compound, system, functional, remark, "segregation energy at the most stable site, relative to a substitutional site in bulk Rh (negative = favorable segregation) [eV]"
Ni at the Σ9 (221)[1-10] symmetric tilt grain boundary in fcc Rh, one solute atom per 0.87 nm², RPBE, the same calculation in r2SCAN missed its lab check, -0.10